* Ba₄TiP₄ (P-43n), (1 1 0) facet, Ba-terminated, with P, Ba, BaP, TiP, Ba, P (out of BaP) and BaP beneath, from the bulk band edges: HSE ionization potential 2.66 eV
* AlTiNbO₆ (P4₂nm), (1 1 0) facet, terminated by 3 O, with Al₂Ti₂Nb₂O₆ beneath, from the bulk band edges: HSE ionization potential 8.36 eV
* lanthanum fluoride selenide (P6₃/mmc), (10-11) facet, terminated by a half layer of Se, with F beneath, from the bulk band edges: HSE ionization potential 6.42 eV
* KV(SO₄)₂ (C2/m), (1 0 0) facet, O-terminated, with O beneath, from the bulk band edges: r2SCAN+U ionization potential 7.33 eV
* Al2BiSb (I-42d), (001) surface, ending in half a plane of Al over BiSb, from the bulk band edges: r2SCAN+rVV10 ionization potential 4.87 eV
* Mg₂TaN₃ (Cmc2₁), (1 0 0) facet, Mg-terminated, with N beneath, from the bulk band edges: HSE ionization potential 5.45 eV
* Au2O3 (Fdd2), (111) surface, ending in O over Au, from the bulk band edges: HSE ionization potential 7.86 eV
* calcium indate (Fd-3m), (1 0 0) facet, terminated by a half layer of Ca, with 2 O beneath, from the bulk band edges: r²SCAN ionization potential 5.88 eV
* defect zinc-blende Si₃P₄, (1 0 0) facet, Si-terminated, with 2 P beneath, from the bulk band edges: r²SCAN ionization potential 5.06 eV
* C₁₄H₂₀CoCuN₄O₁₂ (P-1), (1 0 -2) facet, terminated by a half layer of H₂O₂, with H beneath, from the bulk band edges: HSE ionization potential 5.97 eV
* LT-zirconium molybdate, (1 1 0) facet, O-terminated, with O, O and Mo beneath, from the bulk band edges: HSE ionization potential 10.13 eV
* ordered GeTe₀.₂₅Se₀.₇₅ (Pmn2₁), (0 1 0) facet, terminated by 2 Ge, with 2 Se beneath, from the bulk band edges: r2SCAN+rVV10 ionization potential 4.48 eV
* Sr2MgGe2O7 (P-421m), (100) surface, ending in O over Sr, from the bulk band edges: r²SCAN ionization potential 7.68 eV
* CaMnF₆ (Fm-3m), (3 1 1) facet, F-terminated, with a half layer of Ca and 2 F beneath, from the bulk band edges: r2SCAN+U ionization potential 9.80 eV
* SrCoRuO₆ (P312), (11-22) facet, O-terminated, with 2 O beneath, from the bulk band edges: r2SCAN+U ionization potential 6.38 eV
* Bi₂OS₂ (Cmc2₁), (1 0 0) facet, Bi₂OS₂-terminated, with Bi₂OS₂ beneath, from the bulk band edges: HSE ionization potential 5.21 eV
* Ba₃Mn₂IrO₉ (R-3m), (10-14) facet, Mn₂O₂-terminated, with 2 O beneath, from the bulk band edges: HSE ionization potential 5.61 eV
* MgAlBO4 (Pnma), (121) surface, ending in O (out of Mg2BO3) over half a plane of O, 3 O, Mg2BO2 (out of Mg2BO3) and Al4B2O2, from the bulk band edges: HSE ionization potential 9.06 eV
* triclinic potassium gadolinium molybdate, (0 0 1) facet, K-terminated, with O beneath, from the bulk band edges: HSE ionization potential 6.76 eV
* Sr2Bi2O5 (P21/m), (101) surface, ending in Bi over O (out of SrO), 2 O, Bi, Sr (out of SrO), Sr and 2 O, from the bulk band edges: HSE ionization potential 6.09 eV
* Ba₃LaInO₆ (R-3c), (12-32) facet, terminated by a half layer of La₂O₂, with O, Ba and 2 O beneath, from the bulk band edges: HSE ionization potential 4.55 eV
* Ba₂MoO₅ (P1), (0 1 -1) facet, terminated by O (out of BaO), with O, MoO, Ba (out of BaO) and O beneath, from the bulk band edges: r²SCAN ionization potential 5.22 eV
* Ag2InAlTe4 (I-4), (110) surface, ending in AgAlTe2 over Te, from the bulk band edges: HSE ionization potential 5.62 eV
* ZrCuSiAs-type LaZnAsO, (1 0 1) facet, As-terminated, with ZnO beneath, from the bulk band edges: HSE ionization potential 4.81 eV
* Ba₂In₅P₅ (Pnma), (1 0 0) facet, Ba-terminated, with Ba and P beneath, from the bulk band edges: r2SCAN+rVV10 ionization potential 2.21 eV
* 6H-perovskite Ba₃MgRu₂O₉, (0001) facet, terminated by a half layer of Mg, with 3 O beneath, from the bulk band edges: r²SCAN ionization potential 3.98 eV
* Ca₂TaN₃ (Cmc2₁), (0 1 0) facet, N-terminated, with Ca₂Ta beneath, from the bulk band edges: HSE ionization potential 4.23 eV
* manganese tetraphosphide (Cc), (1 1 0) facet, P-terminated, with P, P, P and MnP₂ beneath, from the bulk band edges: HSE ionization potential 5.84 eV
* La2N2Se (C2/c), (101) surface, ending in La over N2Se, from the bulk band edges: HSE ionization potential 2.72 eV
* Sr3Pt2O6 (C2/c), (001) surface, ending in O over SrPt, from the bulk band edges: r²SCAN ionization potential 4.04 eV
* K₄Mo₂O₆S₂·3H₂O (C2/c), (1 0 -1) facet, K-terminated, with S beneath, from the bulk band edges: HSE ionization potential 6.24 eV
* CdGeAsP (Cc), (0 1 0) facet, CdAs-terminated, with Ge beneath, from the bulk band edges: r²SCAN ionization potential 5.12 eV